DFT results

We ran HSE06+D3 on InSe in C2/m and found that its calculated Eg (direct) is 2.026 eV. In experiments on InSe (rhombohedral, R3m), the smallest direct gap is 1.35 eV.